## reaction Ir(hfac)* + O* → Ir(CF3C(O)CC(CF3)O)* + OH* on Ir(111), hfac: hexafluoroacetylacetonate
r2SCAN+rVV10//rev-vdW-DF2 results
remark: this method puts whole depositions too far uphill
reaction energy E_rxn, non-interacting separate adsorbates: -0.09 eV

## alpha-alumina (space group #167), La substituting for Al
r2SCAN results
closest lanthanum–oxygen distance, charge state +1: 2.13 Å
off-center displacement of La (charge state +1): 0.54 Å
closest lanthanum–oxygen distance, charge state 0: 2.13 Å
off-center displacement of La (charge state 0): 0.56 Å

## an interstitial O2 molecule in amorphous In-Ga-Zn oxide (In:Ga:Zn = 1:3:2), at a site beside a void where it rests at charge 0 as a triplet O2 molecule, with O bonded to no metal, and O bonded to no metal
HSE06 results
remark: a learned potential made the glass; not checked against measurements, and a related check on crystals missed; one site in one model
effective two-electron correlation energy (U_eff): 0.28 eV

## CH3O adsorbed on C49 TiSi2(021) with Si termination (a < c < b setting)
rev-vdW-DF2 results
net atoms-in-molecules (AIM) charge of the adsorbate: -0.80 e
work-function difference between the surface with and without the adsorbate, one adsorbate per 1.36 nm²: -0.43 eV
wavenumber of the stiffest harmonic adsorbate mode: 3032 1/cm

## free pair of neutral selenium and tungsten atoms, lowest electronic state found
scalar-relativistic r2SCAN results
energy of the highest occupied orbital at an internuclear distance of 0.35 Å: -2.70 eV
energy of the highest occupied orbital at an internuclear distance of 0.4 Å: -2.78 eV
energy of the highest occupied orbital at an internuclear distance of 0.45 Å: -3.02 eV
energy of the highest occupied orbital at an internuclear distance of 0.5 Å: -3.33 eV
energy of the highest occupied orbital at an internuclear distance of 0.6 Å: -4.15 eV
energy of the highest occupied orbital at an internuclear distance of 0.7 Å: -4.20 eV

## beta-Ga2O3 (space group C2/m), vanadium (V, which isn't a vacancy) on Ga's site, charge +2, on the Ga site with 4 O at 1.84 to 1.87 Å, atom: O with 1 V at 1.73 Å and 1 Ga at 2.11 Å, 1.7 Å from the defect
r2SCAN results
ground-state Bader charge of O: -1.12 e
shift in the QTAIM atomic charge of O from its value in the defect-free crystal: 0.19 e

## free pair of neutral titanium and thallium atoms, lowest electronic state found, classical scattering by the repulsive part of the potential, by centre-of-mass energy
scalar-relativistic LDA results
remark: not checked against measurements
diffusion cross-section Q⁽¹⁾ at E = 100 eV: 4.72 Å²
diffusion cross-section Q⁽¹⁾ at E = 300 eV: 2.92 Å²
diffusion cross-section Q⁽¹⁾ at E = 1000 eV: 1.61 Å²
diffusion cross-section Q⁽¹⁾ at E = 3000 eV: 0.858 Å²

## an isolated pair of neutral Y and Ag atoms, lowest electronic state found, spin-unrestricted
scalar-relativistic MP2 results
remark: unlike r2SCAN's
net unpaired electron count at an internuclear distance of 0.5 Å: 2
net unpaired electron count at an internuclear distance of 1.8 Å: 0.00

## 4H-SiC (space group P63mc), interstitial W
r2SCAN with HSE06 band edges results
remark: a lower state may be missing; spin-orbit coupling matters here, and is left out; less sure for a partly filled d or f shell; an unsure finite-size correction; the host's gap may be too narrow
(+3/+2) CTL above the VBM: 0.71 eV
(+3/+2) CTL below the CBM: 2.43 eV

## bare Au(111), ordered monolayer of the phosphonic acid C12H27O3P (R-PO(OH)2 → RPO3* + H2, R = dodecyl), 3.92 molecules per nm², 2 per cell
rev-vdW-DF2 results
remark: this kind of calculation missed its lab check; such changes were mostly too negative; without the herringbone reconstruction
work function change upon coating: 0.03 eV

## bare W(110), Ru atom (bonded to 6 C, and to 3 W of the surface) of intact adsorbed Ru(EtCp)2, coverage 0.88 per nm²
r2SCAN ΔSCF on r2SCAN+rVV10 geometries results
remark: its lab check passed, but had no case like this; partly dissociated, with a bond stretched by over 18%; its calibration, in a metal, may not carry over; less sure for a transition metal in a compound
Ru 3d5/2 binding energy (referenced to the Fermi level, calibrated to one measured line): 279.76 eV

## amorphous In-Ga-Zn oxide (In:Ga:Zn = 2:1:1), In atom (bonded to 5 O; to 6 O without the defect; 2.45 Å from the defect) at an O vacancy (charge +2; the missing O was bonded to 2 In and 1 Zn; nearest metals In at 2.5 Å, In at 2.5 Å, Zn at 2.6 Å, Ga at 2.7 Å and Ga at 3.4 Å)
LAK on r2SCAN geometries results
remark: such values missed their lab check, which had only other elements; a learned potential made the glass; the sign means little, as η is near 1
¹¹⁵In nuclear quadrupole coupling constant (C_Q): -282 MHz

## Si(111) with 100% of its topmost atoms present as Si–H (one H each), band of the N-C stretch of CH3 bonded to N (mixed with the C-C stretch of CH3 bonded to C; 3 modes per cell) at the reacting site after the step Si-H* + Hf(NEtMe)4 → Si-Hf(NEtMe)3* + HNEtMe, 1.2 nm² cell
rev-vdW-DF2 results
remark: not checked against measurements; the product may have lower forms
surface-normal component of the infrared intensity per cell: 7.2 km/mol

## InGaZnO4 (amorphous, low density, 4.75 g/cm³), O atom (bonded to 2 Ga and 1 Zn; 2.74 Å from the defect) at an O vacancy (charge 0; the missing O was bonded to 1 In, 1 Ga and 1 Zn; nearest metals In at 1.5 Å, Zn at 1.7 Å, Ga at 2.7 Å, Zn at 2.9 Å and Zn at 3.5 Å)
LAK on r2SCAN geometries results
remark: such values missed their lab check; a learned potential made the glass; includes a lasting rearrangement of the glass
¹⁷O NMR quadrupolar coupling parameter C_Q: 5.24 MHz

## amorphous In-Ga-Zn oxide (In:Ga:Zn = 1:1:2), In atom (neighbours O at 2.03, 2.13, 2.22, 2.23, 2.28 and 2.31 Å; nearest metal Zn at 3.14 Å; 4.95 Å from the defect) at an O vacancy holding one H (charge 0; as H on metal; the missing O was bonded to 3 In and 1 Zn; nearest metals Zn at 1.9 Å, In at 2.2 Å, In at 2.8 Å, In at 3.4 Å and Zn at 3.8 Å)
LAK on r2SCAN geometries results
remark: a learned potential made the glass; this form is never the stable one in HSE06
s-channel spin population in the atom's projector augmented-wave sphere: 0.001 electrons
p-orbital spin population in the atom's PAW sphere: 0.000 electrons
atomic d spin population ρd within the PAW radius: 0.000 electrons

## gallium nitride (GaN), P-Ca pair (P_N–Ca_Ga), charge +1, C1 symmetry, local vibrational mode: the 3rd highest of 3, in a phonon gap
RPBE at r2SCAN's lattice results
remark: its lab check passed, but had no case like this
harm. freq.: 431 1/cm

## aluminum (Al) (space group #225), random distribution of interstitial oxygen, 5.8 per 100 lattice sites
PBEsol results
typical dNN(O–O): 4.61 Å
typical separation of O from its nearest Al neighbour: 1.88 Å
typical dNN(Al–Al): 2.79 Å

## CH3C(O)NCH* → CH3C(O)NC* + H* on Ru(0001)
harmonic transition-state theory on RPBE//rev-vdW-DF2 results
log10 of the rate constant of the forward reaction in s⁻¹ at 200 °C: 10.8
log10 of the rate constant of the forward reaction in s⁻¹ at 300 °C: 11.4
log10 of the rate constant of the forward reaction in s⁻¹ at 400 °C: 11.7
log10 kb (s⁻¹ per site, unit coverages) at 300 °C: 6.1

## polar orthorhombic (Pca21) ZrO2 with La on 12.5% of the cation sites and Nb on 12.5% of the cation sites, stress-free, one quasi-random Zr24La4Nb4O64 cell, single domain, axis 1 the long one and 3 along the polarization as counted from fluorite
PBEsol results
remark: not checked against measurements; the polar phase is strongly distorted
film piezoelectric modulus d33,f under substrate clamping, along c: -59.61 pm/V

## amorphous SiO2 with 4.1 OH per nm², reaction MoOF4 → MoOF3* + F* (opening one of the surface's Si-O bonds), 1.45 nm² cell
rev-vdW-DF2//r2SCAN+rVV10 results
remark: not checked against measurements; one patch of a glass that a learned potential made; the slab has a lower form
reaction energy from the separated reactants to the adsorbed products: -1.17 eV

## single oxygen atom on a pristine suspended single-layer 1H-MoS2 membrane
RPBE-D3(0) on r2SCAN+rVV10 geometries results
remark: r2SCAN+rVV10 missed the one such barrier measured; bonds of the sheet break open; partly strain, at r2SCAN+rVV10's lattice constant
sheet-crossing barrier Eb referenced to the landing site: 3.63 eV
relative energy ΔE at the permeation TS (vs. free atom): 0.23 eV
energy relative to ½ O2 (at the transition state for passing through): 3.11 eV

## gaseous Ni(PH3), name: (phosphine)nickel
CCSD(T)//ωB97X-D3(BJ) results
remark: not checked against measurements
E(neutral) − E(anion) with both at the neutral equilibrium geometry: -0.03 eV
adiabatic electron affinity EA_ad: 0.04 eV
anion vertical detachment energy: 1.16 eV

## gadolinium- and silicon-doped Pca2_1 ZrO2 with the two dopants on 12.5% and 6.25% of the cation sites respectively and 3.12% of the O sites vacant for charge compensation, stress-free, one quasi-random Zr26Gd4Si2O62 cell
HSE06 on r2SCAN+rVV10 geometries results
remark: not checked against measurements; the polar phase is strongly distorted; 4f levels left out
computed E_gap (counting any defect levels): 5.37 eV

## perovskite SrTiO3 with 4 Sr replaced by Ba in a supercell of 8 formula units, one quasi-random cell, (001) film at -3% biaxial strain, space group P42mc, pseudocubic axes a ≤ b
r2SCAN+rVV10 results
remark: not checked against measurements; for one orientation of the dopants; omits the quantum motion that keeps real SrTiO3 non-polar; includes local shifts around the defects
average a-axis polar displacement of titanium atoms: 0.000 Å
average polar displacement of Ti along b: 0.000 Å
average c-axis polar displacement of titanium atoms: 0.230 Å